## unbroken Al-O bond near the interface between amorphous Al₂O₃ and a single WSe₂ layer, 1.8 Å into the amorphous Al2O3 from interface 1, total charge 0, reaction: among the atoms of Al-O + HF, a step that breaks Al-O and O-H and forms Al-F and O-H
r2SCAN+rVV10 + harmonic transition-state theory results
remark: one path at one site in one model; a more direct path may be much lower; may include a change elsewhere in the stack; the top is that of the reactants' approach, before the bond breaks; only H's modes are counted, with one too many at the saddle; no tunnelling; not checked against measurements
kinetic isotope effect on the forward rate, hydrogen over deuterium (at 125 °C): 1.0
kinetic isotope effect on the forward rate, hydrogen over deuterium (at 400 °C): 1.0

## missing O atom near the interface of noncrystalline SiO₂ with the β-Ga₂O₃(2̄01) surface, 1.0 Å into the β-Ga2O3 from interface 1, total charge +2, reaction: H in the O vacancy + H on a nearby anion → the vacancy + H2
r2SCAN + harmonic transition-state theory results
remark: one path at one site in one model; only H's modes are counted; no tunnelling; not checked against measurements
kinetic isotope effect on the forward rate, hydrogen over deuterium (at 125 °C): 4.4
kinetic isotope effect on the forward rate, hydrogen over deuterium (at 400 °C): 2.6
kinetic isotope effect on the reverse rate, hydrogen over deuterium (at 125 °C): 1.9
kinetic isotope effect on the reverse rate, hydrogen over deuterium (at 400 °C): 1.9

## near-interface N dangling bond with mixed back bonds (two Si, one Ga) for Si₃N₄ on polar-oriented Al₀.₂₅Ga₀.₇₅N, 1.4 Å into the amorphous Si3N4 from interface 1, the metal face, (0001), of Al0.25Ga0.75N against Si3N4, total charge 0, reaction: N-H + H′2 → N-H′ + HH′
r2SCAN + harmonic transition-state theory results
remark: one path at one site in one model; more than one step, with one saddle converged; only H's modes are counted; no tunnelling; not checked against measurements
kinetic isotope effect on the forward rate, hydrogen over deuterium (at 125 °C): 4.7
kinetic isotope effect on the forward rate, hydrogen over deuterium (at 400 °C): 3.1
kinetic isotope effect on the reverse rate, hydrogen over deuterium (at 125 °C): 4.7
kinetic isotope effect on the reverse rate, hydrogen over deuterium (at 400 °C): 3.1

## near-interfacial oxygen vacancy in the HfO₂/Si(001) system, 2.7 Å into the amorphous HfO2 from interface 1, the upper (001) face of Si against HfO2, total charge +2, reaction: H in the O vacancy + H on a nearby anion → the vacancy + H2
r2SCAN + harmonic transition-state theory results
remark: one path at one site in one model; only H's modes are counted; no tunnelling; not checked against measurements
kinetic isotope effect on the forward rate, hydrogen over deuterium (at 125 °C): 2.4
kinetic isotope effect on the forward rate, hydrogen over deuterium (at 400 °C): 2.0
kinetic isotope effect on the reverse rate, hydrogen over deuterium (at 125 °C): 1.9
kinetic isotope effect on the reverse rate, hydrogen over deuterium (at 400 °C): 1.9

## a Si dangling bond (backed by two Si and one O) near the interface of HfO2/SiO2 on Si(001) (model 2), 0.5 Å into the Si from interface 1, the upper (001) face of Si against SiO2, total charge 0, reaction: Si• + HCl → Si-Cl + H
r2SCAN + harmonic transition-state theory results
remark: one path at one site in one model; only H's modes are counted, with one too many at the saddle; no tunnelling; not checked against measurements
kinetic isotope effect on the forward rate, hydrogen over deuterium (at 125 °C): 3.0
kinetic isotope effect on the forward rate, hydrogen over deuterium (at 400 °C): 1.7
kinetic isotope effect on the reverse rate, hydrogen over deuterium (at 125 °C): 1.0
kinetic isotope effect on the reverse rate, hydrogen over deuterium (at 400 °C): 1.0

## O dangling bond (backed by two Al) near the interface of amorphous Al₂O₃ on monolayer MoS₂, 2.1 Å into the amorphous Al2O3 from interface 2, total charge 0, reaction: O-H → bare O + H on a nearby anion
r2SCAN+rVV10 + harmonic transition-state theory results
remark: one path at one site in one model; only H's modes are counted; no tunnelling; not checked against measurements
kinetic isotope effect on the forward rate, hydrogen over deuterium (at 125 °C): 3.7
kinetic isotope effect on the forward rate, hydrogen over deuterium (at 400 °C): 2.4
kinetic isotope effect on the reverse rate, hydrogen over deuterium (at 125 °C): 3.8
kinetic isotope effect on the reverse rate, hydrogen over deuterium (at 400 °C): 2.4

## O₂Si-back-bonded Si dangling bond near the SiO₂/Si(001) interface of model 2, 0.9 Å into the amorphous SiO2 from interface 1, total charge 0, reaction: Si-Cl + H2O → Si-OH + HCl
r2SCAN + harmonic transition-state theory results
remark: one path at one site in one model; only H's modes are counted, with one too many at the saddle; no tunnelling; not checked against measurements
kinetic isotope effect on the forward rate, hydrogen over deuterium (at 125 °C): 1.6
kinetic isotope effect on the forward rate, hydrogen over deuterium (at 400 °C): 1.4
kinetic isotope effect on the reverse rate, hydrogen over deuterium (at 125 °C): 0.7
kinetic isotope effect on the reverse rate, hydrogen over deuterium (at 400 °C): 0.9